[optB88-vdW//rev-vdW-DF2] RhZn13 [C2/m] (remark: not checked against measurements): formation energy = -0.12 eV/atom
[CCSD(T)//ωB97X-D3(BJ)] gas-phase reaction HF + Si(CH3)(OSiH3)3 → CH4 + SiF(OSiH3)3, second reactant: a molecular model of a methyl; surface modeled: a low-k organosilicate (remark: not checked against measurements): reaction enthalpy at 298 K = -147.4 kJ/mol
[HSE06 (relaxed in HSE06)] an O vacancy in amorphous In-Ga oxide (In:Ga = 1:5), 180-atom sample no. 6 (remark: a learned potential made the glass; not checked against measurements; corrected for the glass's own relaxation): long-range migration barrier from the deepest site (charge +2) = 1.91 eV
[r2SCAN-D4/SMD//B3LYP-D4] the aqueous oxidation of the Si-Si bond of SiF-Si across the dimer of a nine-atom cage cut from Si(100) and capped with H (a cluster model of silicon) by HO2⁻, 3 further explicit waters, etchant at 1 mol/L, multistep oxidation (remark: this method missed its lab check): Gibbs energy barrier at 25 °C (largest rise from the reactants or any minimum reached first, even off the path) = 45.5 kJ/mol, log10 of the Eyring rate per bond in s⁻¹ (25 °C, 1 mol/L of etchant) = 4.8
[RPBE//rev-vdW-DF2] elementary step star-C4(ads) → CCC(ads) + C(ads) on Ir(111), star-C4: three bare carbon atoms around a fourth: activation barrier from the adsorbed reactant = 0.79 eV
[scalar-relativistic r2SCAN] K + Cd system (two neutral atoms in free space), lowest electronic state found, classical scattering by the repulsive part of the potential, by centre-of-mass energy (remark: not checked against measurements): momentum-transfer cross section (at 100 eV) = 4.32 Å², momentum-transfer cross section (at 300 eV) = 2.56 Å², momentum-transfer cross section (at 1000 eV) = 1.37 Å², momentum-transfer cross section (at 3000 eV) = 0.676 Å²
[ωB97M-V//ωB97X-D3(BJ)] gaseous WCl5(AsH3)⁻, triplet, anion of: (arsine)pentachlorotungsten (remark: the singlet is spin-contaminated, so the true gap is probably about twice this): electronic energy of the singlet relative to the triplet = 0.32 eV
[r2SCAN+rVV10] bare silicon (001) surface with a 2×1 reconstruction, gain peak (mostly the Si-H stretch of SiH bonded to three Si) in the infrared difference spectrum (after less before, reacting groups only, field normal to the surface, 20 cm-1 line width) of the step SiH3CH3(g) → SiH2CH3* + H* (at neighbouring atoms of two dimers in one row (bare Si and bare Ge)), 2.4 nm² cell (remark: not checked against measurements; this method's intensities are noisy on Si and Ge, and weak ones by twofold or more; the product may have lower forms): infrared intensity gained (per cell, as that of one line of the same height) = 15 km/mol
[DFT-PBEsol] In-doped wurtzite GaN with In on 8.33% of cation sites, (0001) film at +2% biaxial strain, one quasi-random Ga44In4N48 cell (remark: not checked against measurements): static permittivity perpendicular to c (at fixed strain) = 11.17, static permittivity along c (at fixed strain) = 11.91
[PBE0-D3(BJ)//ωB97X-D3(BJ)] dissociative electron capture by gaseous MoCl2 to give MoCl + Cl⁻ (remark: not checked against measurements): thermochemical threshold energy at 0 K = 0.38 eV
[a collision-limit estimate on ωB97M-V//PBE0-D3(BJ)] gas-phase reaction HfCl(NH2)3 → HfCl(NH2)2 + NH2 (remark: not checked against measurements): log10 of an upper bound on the high-pressure rate constant in s⁻¹ (200 °C) = -30.8, log10 of an upper bound on the high-pressure rate constant in s⁻¹ (300 °C) = -22.3, log10 of an upper bound on the high-pressure rate constant in s⁻¹ (400 °C) = -16.3
[dielectric-dependent range-separated hybrid r2SCAN] substitutional Si on the S site in freestanding 1T-SnS2 monolayer (remark: the same atoms are lower as another defect; such values missed their lab check): transition level above valence band (+2/+1) = 1.62 eV, transition level below conduction band (+2/+1) = 1.97 eV, transition level relative to the vacuum level (+2/+1) = -6.41 eV, transition level above valence band (+1/0) = 1.84 eV, transition level below conduction band (+1/0) = 1.75 eV, transition level relative to the vacuum level (+1/0) = -6.19 eV
[HSE06 on r2SCAN geometries] amorphous In-Ga-Zn oxide (In:Ga:Zn = 3:2:1), In atom (bonded to 6 O at 2.13 to 2.29 Å), defect-free, quenched sample 2 (remark: such values missed their lab check, which had only other elements; a learned potential made the glass): quadrupole coupling C_Q of ¹¹⁵In = 149 MHz
[rev-vdW-DF2] hydroxylated monoclinic HfO2(-111), with 2.3 terminal OH, 2.3 bridging OH and 2.3 H2O per nm², band of the torsion of OH2 bonded to Hf (3 modes per cell), 1.3 nm² cell (remark: not checked against measurements): infrared intensity (per cell, field normal to the surface) = 24 km/mol
[detailed balance with unit sticking on rev-vdW-DF2] Al(CH3CH(CH2)CH3)2Cp adsorbed on Al-terminated γ-TiAl(110) (remark: this method missed its lab check on binding energies; some starts fell apart, so it may be short-lived): log10 of the desorption rate constant in s⁻¹ (200 °C) = 10.8, log10 of the desorption rate constant in s⁻¹ (300 °C) = 12.3, log10 of the desorption rate constant in s⁻¹ (400 °C) = 13.3
[ωB97X-D3(BJ)] gaseous Ru(cod)⁻, doublet, anion of: (1,5-cyclooctadiene)ruthenium (remark: more diffuse functions might bind the anion more): Hirshfeld charge on the Ru atom = -0.28 e, Hirshfeld charge on the 1,5-cyclooctadiene ligand = -0.71 e, Hirshfeld spin population on the Ru atom = 0.86, Hirshfeld spin population on the 1,5-cyclooctadiene ligand = 0.14
[r2SCAN on r2SCAN+rVV10 geometries] α-cristobalite SiO2(101) with 4.9 Si-CH3 per nm², intact adsorbed AlMe2Cl, coverage 0.61 per nm²: shift of the vacuum level by the adsorbate (relative to the adsorbate-free surface) = 0.55 eV
[PBE0-D3(BJ)//ωB97X-D3(BJ)] dissociative electron ionisation of an isolated ZrFCl molecule into ZrCl⁺, atomic fluorine and 2 outgoing electrons (remark: not checked against measurements): thermochemical threshold energy at 0 K = 13.28 eV
[B3LYP-D4/C-PCM] the intermediate in the aqueous oxidation of the Ge-Ge bond of GeH2(OH)-GeH3 (a cluster model of germanium) by H2O2, 3 further explicit waters, etchant at 1 mol/L, multistep oxidation; at this point: adduct: Ge-Ge distance (bond to the leaving group) = 2.447 Å
[PBEsol on rescaled r2SCAN geometries] Si2Ti [Cmcm, orthorhombic], hydrogen trapped by the silicon vacancy, the lowest of the inequivalent Si sites (remark: not checked against measurements): log10 of the vacancies per host atom needed to trap half of the H (100 °C) = -15.6, log10 of the vacancies per host atom needed to trap half of the H (400 °C) = -8.8, log10 of the vacancies per host atom needed to trap half of the H (800 °C) = -5.6
[PBE0-D3(BJ)//ωB97X-D3(BJ)] prereaction complex for WCl5(g) + SiH(OSiH3)3(g) → WHCl4(g) + SiCl(OSiH3)3(g), doublet; second reactant: a molecular model of a hydride; surface modeled: silica (remark: not checked against measurements; strong spin-orbit coupling is left out): enthalpy at 298 K relative to the separated reactants = -51.4 kJ/mol
[transition-state theory on RPBE//r2SCAN+rVV10] clean NiSi(010) (Pnma setting, b the shortest axis), etch step NF3(g) → F (on 1 Si) + NF2 (on 1 Si) (NF3 breaking its N-F bond), 1.13 nm² cell (remark: not checked against measurements; the surface is metastable, as it has a lower form): log10 of the rate of crossing the barrier in s⁻¹ (from the gas at 1 Torr, per free site, 250 °C) = -1.7, log10 of the rate of crossing the barrier in s⁻¹ (from the gas at 1 Torr, per free site, 600 °C) = 0.1
[ωB97X-D3(BJ)] gas-phase reaction Si(OCH3)3(CH2CH2CH3) + Si(CH3)(OSiH3)3 → Si(CH3)(OCH3)2(CH2CH2CH3) + Si(OCH3)(OSiH3)3, second reactant: a molecular model of a methyl; surface modeled: a low-k organosilicate: Si-C distance (new bond in the first product) = 1.86 Å, Si-C Mayer bond order (new bond in the first product) = 1.17, Hirshfeld charge on the Si in the first product = 0.47 e, Si-O distance (new bond in the second product) = 1.62 Å, Si-O Mayer bond order (new bond in the second product) = 1.24, Hirshfeld charge on the Si at the reaction site in the second product = 0.60 e
[r2SCAN-D4//ωB97X-D3(BJ)] dissociative electron capture by gaseous SeH(SiH3) to give Se(SiH3)⁻ and atomic hydrogen (remark: not checked against measurements): thermochemical threshold energy at 0 K = 0.56 eV